DFT results

Q: What does r²SCAN+rVV10 give for Pnma GeSe(100) on F-43m GaN(110)?
A: The work per unit area to separate the interface into two free surfaces is 1.10 J m-2, the shortest film–substrate distance is 1.97 angstrom and the interface dipole (ID) is -0.35 eV.

Task: estimate the r²SCAN+rVV10 result for a film of CeO<sub>2</sub>(110) on Cu<sub>2</sub>SiSe<sub>3</sub>(010).
Answer: work per unit area to separate the interface into two free surfaces 1.69 J m-2, shortest film–substrate distance 1.62 angstrom and interface dipole (ID) -1.64 eV

Q: What does r²SCAN+rVV10 give for a film of ZnAs(010) on Ga<sub>2</sub>AsP(100) [zincblende (110)]?
A: The work per unit area to separate the interface into two free surfaces is 1.12 J m-2, the shortest film–substrate distance is 2.31 angstrom and the interface dipole (ID) is -0.33 eV.

Q: What does HSE06+SOC give for the In<sub>0.4375</sub>Al<sub>0.1875</sub>Ga<sub>0.375</sub>As<sub>0.5</sub>Sb<sub>0.5</sub>–In<sub>0.9375</sub>Al<sub>0.0625</sub>As<sub>0.6875</sub>Sb<sub>0.3125</sub> heterointerface, strained to InAs<sub>0.6875</sub>Sb<sub>0.3125</sub> (001)?
A: The conduction band offset ΔE<sub>c</sub> (positive if lower in In<sub>0.4375</sub>Al<sub>0.1875</sub>Ga<sub>0.375</sub>As<sub>0.5</sub>Sb<sub>0.5</sub>) is -0.358 eV, the valence band offset ΔE<sub>v</sub> (positive if lower in In<sub>0.9375</sub>Al<sub>0.0625</sub>As<sub>0.6875</sub>Sb<sub>0.3125</sub>) is 0.078 eV, the calculated E<sub>g</sub>(In<sub>0.4375</sub>Al<sub>0.1875</sub>Ga<sub>0.375</sub>As<sub>0.5</sub>Sb<sub>0.5</sub>) is 0.347 eV and the calculated E<sub>g</sub>(In<sub>0.9375</sub>Al<sub>0.0625</sub>As<sub>0.6875</sub>Sb<sub>0.3125</sub>) is 0.066 eV.

Q: What does r²SCAN+rVV10 give for a film of Fe<sub>3</sub>Al(100) on PbZrO<sub>3</sub>(001)?
A: The shortest film–substrate distance is 1.91 angstrom and the interface dipole (ID) is 0.88 eV.

Q: What does r²SCAN with HSE06 band edges give for NiB/AlN(000-1) (remark: this method failed its lab check)?
A: The Schottky barrier height for electrons is 2.16 eV and the Schottky barrier height for holes is 3.45 eV.

Task: estimate the r²SCAN+rVV10 result for the Ni(111)/MgCO<sub>3</sub>(10−14) interface.
Answer: separation between the metal and substrate slabs 2.18 angstrom

Q: What does r²SCAN+rVV10 with dielectric-dependent hybrid r²SCAN band edges give for ZnGeP<sub>2</sub>(110) deposited on CuCl(110) (remark: this method missed its lab check)?
A: The valence band offset ΔE<sub>v</sub> (positive if lower in CuCl) is 0.66 eV and the conduction band offset ΔE<sub>c</sub> (positive if lower in CuCl) is -0.50 eV.